{"compound": "the gas-phase reaction Ru(C2H5)Cp(CO)2 + cyclo[NHSiH2NHSiH2] → Ru(cyclo[NSiH2NHSiH2])Cp(CO)2 + C2H6", "system": "second reactant: a molecular model of a silazane ring of two Si; surface modeled: silicon nitride", "method": "ωB97X-D3(BJ)", "r_Ru–N (new bond in product 1) [angstrom]": 2.06, "Ru–N Mayer bond order in the first product (new bond)": 0.70, "first product's Hirshfeld charge on ruthenium [e]": 0.40, "new H–C bond length in the second product [angstrom]": 1.10, "MBO(H–C) for the new bond in the second product": 0.98}
{"compound": "the gas-phase reaction Ru(cyclo[CHCHCHCHN])(EtCp) + Si(NH2)4 → Ru(NHSi(NH2)3)(EtCp) + cyclo[CHCHCHCHNH]", "system": "second reactant: a molecular model of an amino group; surface modeled: silicon nitride", "method": "ωB97X-D3(BJ)", "remark": "the new group bends back onto the metal, which a surface may not allow", "r_Ru–N (new bond in product 1) [angstrom]": 1.97, "Ru–N Mayer bond order in the first product (new bond)": 0.65, "first product's Hirshfeld charge on ruthenium [e]": 0.30}
{"compound": "gaseous Ru(NMe2)2", "system": "name: bis(dimethylamido)ruthenium", "method": "ωB97X-D3(BJ)", "distance between the central Ru atom and a coordinating N atom [angstrom]": 1.870, "nitrogen–ruthenium–nitrogen angle [degrees]": 129}
{"compound": "reactant complex of the gas-phase reaction Ru(cyclo[CHCHCHCHN])(EtCp) + SiF(OSiH3)3 → Ru(EtCp)F + Si(OSiH3)3(cyclo[NCHCHCHCH])", "system": "singlet; second reactant: a molecular model of a fluoride; surface modeled: silica", "method": "ωB97X-D3(BJ)", "ruthenium–nitrogen distance for the bond that the reaction cleaves [angstrom]": 2.14, "Mayer bond order for the ruthenium–nitrogen bond that undergoes cleavage in the reaction": 0.34, "silicon–fluorine distance for the bond that the reaction cleaves [angstrom]": 1.63, "Mayer bond order for the silicon–fluorine bond that undergoes cleavage in the reaction": 0.99, "d(Ru–F) for the bond formed by the reaction [angstrom]": 3.70, "Ru–F Mayer BO (bond made in the reaction)": 0.00}